gaseous NiO, name: nickel monoxide by ωB97X-D3(BJ) -> internuclear separation R(Ni–O) 1.613 Å
gaseous NiOF⁺, quintet, cation of: fluorooxonickel by ωB97X-D3(BJ) (remark: a ground state's spin is unsure) -> internuclear separation R(Ni–O) 1.857 Å, internuclear separation R(Ni–F) 1.681 Å, angle between the Ni–F and Ni–O bonds 147 °